* Sr3Au11 (space group Immm): r2SCAN real part of the dielectric constant at a wavelength of 633 nm -10, imaginary permittivity ε″ at 633 nm 9.6
* Y3Rh2IrZn3 (space group P-62m): r2SCAN real part of the dielectric constant at a wavelength of 633 nm -1.6, imaginary permittivity ε″ at 633 nm 20
* BaAuZn (space group C2/m): r2SCAN real part of the dielectric constant at a wavelength of 633 nm -5.9, imaginary permittivity ε″ at 633 nm 13
* PdAu4In2 (space group Cmmm): r2SCAN real part of the dielectric constant at a wavelength of 633 nm -9.7, imaginary permittivity ε″ at 633 nm 14
* Y6BiSb3Se2 (space group C2/m): r2SCAN+rVV10 real part of the dielectric constant at a wavelength of 633 nm 8.4, imaginary permittivity ε″ at 633 nm 6.8
* HfPd4Zn3 (space group Pmma): r2SCAN real part of the dielectric constant at a wavelength of 633 nm -3.3, imaginary permittivity ε″ at 633 nm 14
* Hf2NiN (space group Cmcm): r2SCAN real part of the dielectric constant at a wavelength of 633 nm -0.50, imaginary permittivity ε″ at 633 nm 17
* Cr2ZnC (space group P63/mmc): r2SCAN real part of the dielectric constant at a wavelength of 633 nm 8.6, imaginary permittivity ε″ at 633 nm 25
* RbCd4As2P (space group R-3m): r2SCAN+rVV10 real part of the dielectric constant at a wavelength of 633 nm 9.3, imaginary permittivity ε″ at 633 nm 7.1
* La3Ni2Sn7 (space group Cmmm): r2SCAN real part of the dielectric constant at a wavelength of 633 nm -1.9, imaginary permittivity ε″ at 633 nm 20
* ScTaAl (space group P4/nmm): r2SCAN real part of the dielectric constant at a wavelength of 633 nm -3.4, imaginary permittivity ε″ at 633 nm 19
* HfAgZn (space group P4/nmm): r2SCAN real part of the dielectric constant at a wavelength of 633 nm -0.87, imaginary permittivity ε″ at 633 nm 22
* Ba2PtSbN (space group P4/mmm): r2SCAN+rVV10 real part of the dielectric constant at a wavelength of 633 nm 3.7, imaginary permittivity ε″ at 633 nm 4.7
* ScZr2In (space group I4/mmm): r2SCAN real part of the dielectric constant at a wavelength of 633 nm -2.9, imaginary permittivity ε″ at 633 nm 26
* ZnAl2 (space group I4/mmm): r2SCAN real part of the dielectric constant at a wavelength of 633 nm -26, imaginary permittivity ε″ at 633 nm 42
* Ga4Bi3As (space group R3m): r2SCAN+rVV10 real part of the dielectric constant at a wavelength of 633 nm 9.5, imaginary permittivity ε″ at 633 nm 14
* BaPdInSn2 (space group I4mm): r2SCAN real part of the dielectric constant at a wavelength of 633 nm -3.2, imaginary permittivity ε″ at 633 nm 12
* RhPd5 (space group Cmmm): r2SCAN real part of the dielectric constant at a wavelength of 633 nm -18, imaginary permittivity ε″ at 633 nm 22
* LaPt4Sn12 (space group Im-3): r2SCAN real part of the dielectric constant at a wavelength of 633 nm 3.7, imaginary permittivity ε″ at 633 nm 24
* Zr2Pd2Zn3 (space group C2/m): r2SCAN real part of the dielectric constant at a wavelength of 633 nm -4.4, imaginary permittivity ε″ at 633 nm 17
* Mg3AgAu2 (space group P4/mmm): r2SCAN real part of the dielectric constant at a wavelength of 633 nm -30, imaginary permittivity ε″ at 633 nm 17
* Y2Ni7Al12 (space group P-6): r2SCAN real part of the dielectric constant at a wavelength of 633 nm 1.1, imaginary permittivity ε″ at 633 nm 19
* Tm5Mg24 (space group I-43m): r2SCAN real part of the dielectric constant at a wavelength of 633 nm -19, imaginary permittivity ε″ at 633 nm 16
* Ca3PdSn3Ge2 (space group P-62m): r2SCAN real part of the dielectric constant at a wavelength of 633 nm -2.6, imaginary permittivity ε″ at 633 nm 22